crystal & symmetry & system & functional & remark & result \\
\hline
tetragonal Mg$_{2}$PdAgAu$_{4}$ & P4/mmm, No. 123 & - & DFT-r2SCAN & - & interband part of Im ε(ω) at a photon energy of 0.5 eV 53; interband part of Im ε(ω) at a photon energy of 0.75 eV 26; interband part of Im ε(ω) at a photon energy of 1 eV 19; interband part of Im ε(ω) at a photon energy of 1.25 eV 12; interband part of Im ε(ω) at a photon energy of 1.5 eV 9.1; interband part of Im ε(ω) at a photon energy of 2 eV 8.0 \\
orthorhombic Ca$_{2}$Cu$_{3}$P$_{4}$ & Ibam, No. 72 & - & DFT-r2SCAN & - & bulk modulus 86 GPa \\
tetragonal V$_{5}$Cr$_{4}$Ru & P4/mmm, No. 123 & 99Ru Mössbauer spectrum & DFT-r2SCAN & - & ruthenium isomer shift referenced to metallic ruthenium 0.13 mm/s; ruthenium nuclear quadrupole coupling e²Qq -0.14 mm/s; EFG tensor eigenvalue V$_{zz}$ for Ru -1.83 ×10²¹ V/m²; Ru-site field-gradient asymmetry parameter 0.00 \\
tetragonal LaNi$_{9}$Si$_{2}$ & I4$_{1}$/amd, No. 141 & - & DFT-r2SCAN & - & modulus of rigidity 80.7 GPa; E 210 GPa; ν 0.30; D$_{calc}$ 8.13 g/cm³; bulk modulus 179 GPa; elastic anisotropy index Aᵁ 0.01 \\
orthorhombic BaHo$_{2}$ZnO$_{5}$ & Pnma, No. 62 & - & DFT-HSE06 & 4f levels left out & computed direct gap E$_{g}$^dir 4.68 eV \\
hexagonal Sc$_{8}$IrGa$_{3}$ & P6$_{3}$mc, No. 186 & - & DFT-r2SCAN & - & reflectance at 450 nm 46 %; reflectance at 550 nm 53 %; reflectance at 633 nm 52 %; reflectance at 650 nm 52 % \\
triclinic BaCa$_{2}$CuF$_{8}$ & P$\bar{1}$, No. 2 & - & DFT-r2SCAN & - & ∂E$_{g}$/∂p 1.5 meV/GPa; computed band gap volume deformation potential -0.09 eV; computed volume deformation potential of the minimum direct band gap -0.03 eV; fractional change in magnetic moment per fractional change in volume 0.01; bulk modulus 55.1 GPa \\
tetragonal K$_{2}$Na(NH$_{2}$)$_{3}$ & P4$_{2}$/m, No. 84 & - & DFT-r2SCAN & - & mean atoms-in-molecules (AIM) charge on K 0.82 e; mean atoms-in-molecules (AIM) charge on Na 0.85 e; mean atoms-in-molecules (AIM) charge on N -1.37 e; mean atoms-in-molecules (AIM) charge on H 0.27 e \\